formula	space group	system	method	result
BaZrO3	P4/mmm	Cl substituting for O (site 1 of 2), under +1.5% of biaxial strain in the (001) plane, 8.33% Cl	GGA-PBE	length of lattice vector a 4.300 angstrom; cell parameter along the c axis 4.255 angstrom; mean dopant-site bond length (CN = 2) 2.357 angstrom; relative change in volume per atom 1.241 %
W3GeSi5	Fmm2, orthorhombic	In atom occupying a Si lattice site (next to 1 Ge, 4 Si and 5 W), 6.67% In substitution	r²SCAN	length of lattice vector a 4.597 angstrom; b-axis lattice constant 13.79 angstrom; cell parameter along the c axis 7.962 angstrom; mean dopant-site bond length (CN = 10) 2.718 angstrom; relative change in volume per atom 2.475 %